First-principles data

With vdW-DF2, we obtain for the (010) monoclinic SrCuBiS3 surface (space group P21/m) (5.9 Å film) (remark: doubtful: it includes the strain energy of another functional's geometry) a surface energy of 0.65 J/m².